GaSiO3 (space group P-31m), wavelength: 150
functional: hybrid DFT (HSE06)
real part of the complex refractive index at 150 nm from HSE06 bands: 1.58
optical birefringence at a wavelength of 150 nm based on the HSE06 electronic structure: 0.512